Crystal & System & Functional & Remark & ¹⁷⁷Hf Fermi contact hyperfine interaction [MHz] & ¹⁷⁷Hf anisotropic hyperfine parameter b (A∥ = a + 2b) [MHz] \\
\hline
baddeleyite-type hafnium oxide & complex formed by a Si-on-Hf substitution and a Ti-on-Hf substitution, charge -1, spin 1/2, about C1 symmetry, nucleus: Hf with 7 O at 2.05 to 2.25 Å, 3.33 Å from the atom with the most spin & HSE & hardly checked against measurements for such a metal; the isotropic part lacks core polarization & 10.7 & -0.27 \\